First-principles data

With r2SCAN shifted to the HSE06 gap, we obtain for cubic Pd3Zr3Sb4 in I-43d, cubic a refractive index at long wavelengths of 5.20, an electronic permittivity of 27.0, a refractive index at 589 nm of 4.28, an onset of direct absorption at 1 per μm of 1.15 eV, a calculated onset above band gap of 0.32 eV and an onset of direct absorption at 10 per μm of 1.27 eV.